Calculated properties

VRbI₃ in P6₃cm was studied in r2SCAN+U+rVV10 shifted to the HSE06 gap, where its ordinary-ray index of refraction at a wavelength of 589 nm equals 2.01 and its refractive index at 589 nm for light polarized along c equals 2.05.